DFT results

r2SCAN+rVV10 gives C$_{2}$F$_{6}$ (hexafluoroethane) (C2/m, No. 12) a shear modulus G of 5 GPa and an elastic modulus of 14 GPa.
PET-MAD, on structures that it relaxed and DFT didn't predicts that the (10-12) surface of La2GdO3 (P-3m1) (remark: on (10−12)) has a dissociative adsorption barrier of gas-phase H$_{2}$ (MLIP, on MLIP-relaxed structures) of 0.00 eV.
r2SCAN+rVV10 gives O2 Sn1 Zr2 (I4/mmm, No. 139) a magnetization M of 0.00 Bohr magnetons per atom.
HSE06 predicts that CuHgInTe3 (Cm) has a calculated smallest direct gap of 0.49 eV and a calculated band gap with SOC of 0.28 eV.
r²SCAN gives Ag1 Al4 Cu15 (P4/mmm, No. 123) a volume of 12.2 Å3/atom.
r²SCAN predicts that Ge1 Ti2 Zr1 (Cmcm, No. 63) has a heat of formation of -0.62 eV atom⁻¹.
r2SCAN+rVV10 predicts that Cd1 Mg1 S1 Te1 (R3m, No. 160) has a shear modulus G of 16 GPa and an elastic modulus of 43 GPa.
the study of a defect (r2SCAN, against HSE06's band edges) predicts that a magnesium-on-aluminum substitution in Al1 Ga7 P8 (F$\bar{4}$3m, No. 216) has a mid-gap defect formation energy in the most favourable chemical-potential limit of 0.51 eV and a defect formation energy E$_{f}$ (most stable site, E$_{F}$ at mid-gap, growth conditions favoring the defect) of 0.51 eV.